Calculated properties

| Formula | Symmetry | Method | Result |
|---|---|---|---|
| Rb2KCaF5 | P4/mmm | r²SCAN shifted to the HSE06 gap | long-wavelength limit of the optical refractive index n∞ 1.41; ε_inf 1.98; refractive index at a wavelength of 589 nm 1.41; birefringence in the long-wavelength limit 0.002; birefringence Δn at 589 nm 0.002; constringence 93 |
| BiTiSbO6 | P-31c | DFT (r2SCAN) | theoretical electronic band gap 2.07 eV |
| K3EuGe3O8(OH)2 | Pnma | hybrid DFT (HSE06) | theoretical min. direct gap 4.14 eV |
| K6NiCl8 | Fm-3m | r²SCAN+U+rVV10 | atomic volume 30.5 Å^3/atom |